According to GGA-PBEsol, the Al-decorated (11-22)[1-100] symmetric tilt grain boundary in hcp Ru (solute coverage of 1.06 nm⁻²) (remark: the same calculation in r2SCAN missed its lab check) has a solute segregation energy from its most stable site in bulk Ru to the most favourable segregation site (negative for exothermic segregation) of -0.34 eV.